{"formula": "YScPdAg", "sg": "F-43m", "xc": "r2SCAN", "partial DOS of Y 4d states at E_F per eV and Y atom": 0.78, "partial DOS of Sc 3d states at E_F per eV and Sc atom": 0.93, "partial DOS of Pd 4d states at E_F per eV and Pd atom": 0.21, "partial DOS of Ag 4d states at E_F per eV and Ag atom": 0.073}
{"formula": "Ca3Ag4Si2", "sg": "C2/m", "xc": "r2SCAN", "partial DOS of Ca 3d states at E_F per eV and Ca atom": 0.38, "partial DOS of Ag 4d states at E_F per eV and Ag atom": 0.089, "partial DOS of Si 3p states at E_F per eV and Si atom": 1.15}
{"formula": "La3Pt2Cu2Si4", "sg": "Immm", "xc": "r2SCAN", "partial DOS of La 5d states at E_F per eV and La atom": 1.04, "partial DOS of La 4f states at E_F per eV and La atom": 0.076, "partial DOS of Pt 5d states at E_F per eV and Pt atom": 0.52, "partial DOS of Cu 3d states at E_F per eV and Cu atom": 0.12, "partial DOS of Si 3p states at E_F per eV and Si atom": 0.39}
{"formula": "Ca2MgSn9", "sg": "P4/mmm", "xc": "r2SCAN", "partial DOS of Ca 3d states at E_F per eV and Ca atom": 0.24, "partial DOS of Sn 5s states at E_F per eV and Sn atom": 0.045, "partial DOS of Sn 5p states at E_F per eV and Sn atom": 0.30}
{"formula": "Ba2Zn3SnGe4", "sg": "P-4m2", "xc": "r2SCAN", "partial DOS of Ba 5d states at E_F per eV and Ba atom": 0.14, "partial DOS of Zn 3d states at E_F per eV and Zn atom": 0.007, "partial DOS of Sn 5s states at E_F per eV and Sn atom": 0.091, "partial DOS of Sn 5p states at E_F per eV and Sn atom": 0.23, "partial DOS of Ge 4s states at E_F per eV and Ge atom": 0.041, "partial DOS of Ge 4p states at E_F per eV and Ge atom": 0.24}
{"formula": "HfFeAl", "sg": "Imma", "xc": "r2SCAN", "partial DOS of Hf 5d states at E_F per eV and Hf atom": 0.73, "partial DOS of Fe 3d states at E_F per eV and Fe atom": 0.52, "partial DOS of Al 3p states at E_F per eV and Al atom": 0.18}
{"formula": "ScMgIrPt", "sg": "P4mm", "xc": "r2SCAN", "partial DOS of Sc 3d states at E_F per eV and Sc atom": 0.21, "partial DOS of Ir 5d states at E_F per eV and Ir atom": 0.15, "partial DOS of Pt 5d states at E_F per eV and Pt atom": 0.087}
{"formula": "YScRuPd", "sg": "F-43m", "xc": "r2SCAN", "partial DOS of Y 4d states at E_F per eV and Y atom": 0.32, "partial DOS of Sc 3d states at E_F per eV and Sc atom": 0.32, "partial DOS of Ru 4d states at E_F per eV and Ru atom": 0.29, "partial DOS of Pd 4d states at E_F per eV and Pd atom": 0.22}
{"formula": "Zr3Nb", "sg": "Cmcm", "xc": "r2SCAN", "partial DOS of Zr 4d states at E_F per eV and Zr atom": 0.88, "partial DOS of Nb 4d states at E_F per eV and Nb atom": 1.19}
{"formula": "Ti6ON2", "sg": "P-31m", "xc": "r2SCAN", "partial DOS of Ti 3d states at E_F per eV and Ti atom": 0.88, "partial DOS of O 2p states at E_F per eV and O atom": 0.060, "partial DOS of N 2p states at E_F per eV and N atom": 0.092}
{"formula": "Sr2Au5Ga3", "sg": "P-4m2", "xc": "r2SCAN", "partial DOS of Sr 4d states at E_F per eV and Sr atom": 0.24, "partial DOS of Au 5d states at E_F per eV and Au atom": 0.066, "partial DOS of Ga 4s states at E_F per eV and Ga atom": 0.058, "partial DOS of Ga 4p states at E_F per eV and Ga atom": 0.31}
{"formula": "ScNiRhAu", "sg": "Pmmm", "xc": "r2SCAN", "partial DOS of Sc 3d states at E_F per eV and Sc atom": 0.28, "partial DOS of Ni 3d states at E_F per eV and Ni atom": 1.29, "partial DOS of Rh 4d states at E_F per eV and Rh atom": 0.79, "partial DOS of Au 5d states at E_F per eV and Au atom": 0.21}
{"formula": "Zr8C5", "sg": "R-3m", "xc": "r2SCAN", "partial DOS of Zr 4d states at E_F per eV and Zr atom": 0.43, "partial DOS of C 2p states at E_F per eV and C atom": 0.055}
{"formula": "YMg3Rh", "sg": "P21/m", "xc": "r2SCAN", "partial DOS of Y 4d states at E_F per eV and Y atom": 0.68, "partial DOS of Rh 4d states at E_F per eV and Rh atom": 0.28}
{"formula": "Fe2PtO6", "sg": "Pnnm", "xc": "r²SCAN+U", "partial DOS of Fe 3d states at E_F per eV and Fe atom": 0.14, "partial DOS of Pt 5d states at E_F per eV and Pt atom": 0.68, "partial DOS of O 2p states at E_F per eV and O atom": 0.32}
{"formula": "Ti5CuSb3", "sg": "P63/mcm", "xc": "r2SCAN", "partial DOS of Ti 3d states at E_F per eV and Ti atom": 0.80, "partial DOS of Cu 3d states at E_F per eV and Cu atom": 0.15, "partial DOS of Sb 5s states at E_F per eV and Sb atom": 0.005, "partial DOS of Sb 5p states at E_F per eV and Sb atom": 0.057}
{"formula": "C15 MgZn2", "xc": "r2SCAN", "partial DOS of Zn 3d states at E_F per eV and Zn atom": 0.005}
{"formula": "ZrTi3Ni2", "sg": "C2/m", "xc": "r2SCAN", "partial DOS of Zr 4d states at E_F per eV and Zr atom": 0.78, "partial DOS of Ti 3d states at E_F per eV and Ti atom": 0.92, "partial DOS of Ni 3d states at E_F per eV and Ni atom": 0.34}
{"formula": "YRhAg2", "sg": "I4/mmm", "xc": "r2SCAN", "partial DOS of Y 4d states at E_F per eV and Y atom": 0.46, "partial DOS of Rh 4d states at E_F per eV and Rh atom": 0.25, "partial DOS of Ag 4d states at E_F per eV and Ag atom": 0.017}
{"formula": "La2Ni3IrGe4", "sg": "P-4m2", "xc": "r2SCAN", "partial DOS of La 5d states at E_F per eV and La atom": 0.63, "partial DOS of La 4f states at E_F per eV and La atom": 0.078, "partial DOS of Ni 3d states at E_F per eV and Ni atom": 0.43, "partial DOS of Ir 5d states at E_F per eV and Ir atom": 0.53, "partial DOS of Ge 4s states at E_F per eV and Ge atom": 0.036, "partial DOS of Ge 4p states at E_F per eV and Ge atom": 0.31}
{"formula": "Sr2MgGa4Sn3", "sg": "P-4m2", "xc": "r2SCAN", "partial DOS of Sr 4d states at E_F per eV and Sr atom": 0.23, "partial DOS of Ga 4s states at E_F per eV and Ga atom": 0.095, "partial DOS of Ga 4p states at E_F per eV and Ga atom": 0.30, "partial DOS of Sn 5s states at E_F per eV and Sn atom": 0.081, "partial DOS of Sn 5p states at E_F per eV and Sn atom": 0.17}
{"formula": "Mg3Ag12In", "sg": "P4/mmm", "xc": "r2SCAN", "partial DOS of Ag 4d states at E_F per eV and Ag atom": 0.038, "partial DOS of In 5s states at E_F per eV and In atom": 0.099, "partial DOS of In 5p states at E_F per eV and In atom": 0.55}
{"formula": "La2GaBi4", "sg": "P-4m2", "xc": "r²SCAN+rVV10", "partial DOS of La 5d states at E_F per eV and La atom": 0.28, "partial DOS of La 4f states at E_F per eV and La atom": 0.068, "partial DOS of Ga 4s states at E_F per eV and Ga atom": 0.078, "partial DOS of Ga 4p states at E_F per eV and Ga atom": 0.15, "partial DOS of Bi 6s states at E_F per eV and Bi atom": 0.030, "partial DOS of Bi 6p states at E_F per eV and Bi atom": 0.23}
{"formula": "SrPtSn2Si", "sg": "I4mm", "xc": "r2SCAN", "partial DOS of Sr 4d states at E_F per eV and Sr atom": 0.16, "partial DOS of Pt 5d states at E_F per eV and Pt atom": 0.17, "partial DOS of Sn 5s states at E_F per eV and Sn atom": 0.045, "partial DOS of Sn 5p states at E_F per eV and Sn atom": 0.25, "partial DOS of Si 3p states at E_F per eV and Si atom": 0.30}
{"formula": "La2Pt3GaGe4", "sg": "P-4m2", "xc": "r2SCAN", "partial DOS of Ge 4p states at E_F per eV and Ge atom": 0.28}
{"formula": "Ca3PdGe3", "sg": "Cmcm", "xc": "r2SCAN", "partial DOS of Ca 3d states at E_F per eV and Ca atom": 0.23, "partial DOS of Pd 4d states at E_F per eV and Pd atom": 0.26, "partial DOS of Ge 4s states at E_F per eV and Ge atom": 0.047, "partial DOS of Ge 4p states at E_F per eV and Ge atom": 0.37}
{"formula": "Rb3Ce2PaTe6", "sg": "C2/m", "xc": "r²SCAN+rVV10", "partial DOS of Ce 5d states at E_F per eV and Ce atom": 0.47, "partial DOS of Ce 4f states at E_F per eV and Ce atom": 1.79, "partial DOS of Pa 6d states at E_F per eV and Pa atom": 0.54, "partial DOS of Pa 5f states at E_F per eV and Pa atom": 2.33, "partial DOS of Te 5s states at E_F per eV and Te atom": 0.003, "partial DOS of Te 5p states at E_F per eV and Te atom": 0.033}
{"formula": "PdGeAs4", "sg": "P21/c", "xc": "r2SCAN", "partial DOS of Pd 4d states at E_F per eV and Pd atom": 0.14, "partial DOS of Ge 4s states at E_F per eV and Ge atom": 0.075, "partial DOS of Ge 4p states at E_F per eV and Ge atom": 0.052, "partial DOS of As 4s states at E_F per eV and As atom": 0.023, "partial DOS of As 4p states at E_F per eV and As atom": 0.19}
{"formula": "Cu3OF5", "sg": "P21", "xc": "r2SCAN", "partial DOS of Cu 3d states at E_F per eV and Cu atom": 0.25, "partial DOS of O 2p states at E_F per eV and O atom": 0.19, "partial DOS of F 2p states at E_F per eV and F atom": 0.044}
{"formula": "TlCuTeSe3", "sg": "Cmcm", "xc": "r²SCAN+rVV10", "partial DOS of Tl 6s states at E_F per eV and Tl atom": 0.079, "partial DOS of Tl 6p states at E_F per eV and Tl atom": 0.063, "partial DOS of Cu 3d states at E_F per eV and Cu atom": 0.42, "partial DOS of Te 5s states at E_F per eV and Te atom": 0.066, "partial DOS of Te 5p states at E_F per eV and Te atom": 0.19, "partial DOS of Se 4p states at E_F per eV and Se atom": 0.34}
{"formula": "MgTi2NiPt2Zn2", "sg": "P-4m2", "xc": "r2SCAN", "partial DOS of Ti 3d states at E_F per eV and Ti atom": 0.49, "partial DOS of Ni 3d states at E_F per eV and Ni atom": 0.57, "partial DOS of Pt 5d states at E_F per eV and Pt atom": 0.12, "partial DOS of Zn 3d states at E_F per eV and Zn atom": 0.004}
{"formula": "YbCu", "sg": "Pnma", "xc": "r2SCAN", "partial DOS of Yb 5d states at E_F per eV and Yb atom": 0.55, "partial DOS of Yb 4f states at E_F per eV and Yb atom": 0.75, "partial DOS of Cu 3d states at E_F per eV and Cu atom": 0.055}